DFT results

DFT (LDA) gives CdHgMgZnSe₄ in Aem2 (remark: doubtful: it includes the strain energy of another functional's geometry) an alloy formation enthalpy from the Pmm2 parent compounds CdHgZn₂Se₄ and CdHgMg₂Se₄ of -0.220 meV/atom. HSE06@PBE gives the (100) surface plane of K₂MgCl₄ in I4/mmm (7.4 Å film) a theoretical minimum direct band gap of 5.886 eV. HSE03 gives a Si substitutional in a sheet of carbon (under +3.2% of biaxial strain in its plane, 1 in 32) an IP of 4.49 eV. DFT (LDA) gives γ-titanium monoaluminide in P4/mmm a N(E) within ~0.2 eV of EF of 0.897 states/eV per atom and a mean magnitude of the group velocity on the Fermi surface of 3.702 10⁵ m/s. DFT (r2SCAN) gives neutral antisite S on the Ru sublattice in laurite (ruthenium(IV) sulfide) (24-atom cell) an average outward displacement of the defect's nearest neighbors of 0.155 Å and a largest displacement of a host atom of 0.160 Å. PET-MAD-S 1.6 (machine-learned potential) gives Be₂Zn₃SeSTe₃ in Pm an average volume per atom of 23.2 Å³ per atom. DFT (r2SCAN) gives Na₃LiH₄ in Pm3̄m a ΔHf of -0.29 eV per atom. BLYP predicts that a film, in (0001) orientation, of aluminium (about 7 Å thick, with In for the outermost Al) (remark: doubtful) has a N(E) within ~0.2 eV of EF of 0.433 states/eV per atom. DFT-PBEsol gives B₄N₂AsP in Pm an average volume per atom of 9.2 Å³ per atom. DFT-PBEsol gives the (110) surface plane of fct iron platinum (9.5 Å film) an average distance from each atom to its closest neighbor of 2.612 Å, a film thickness t from the outermost nuclear positions of 7.523 Å and a shortest nearest-neighbor distance of 2.597 Å. SevenNet-l3i5+D3(BJ) (machine-learned potential) predicts that C substituting for N (site 4 of 4) in Ge3N4 in P31c (1 in 16) has a substitution energy of 2.60 eV. DFT (r2SCAN) gives A15 Ti₃Ir a N(E) within ~0.4 eV of EF of 1.232 states/eV per atom.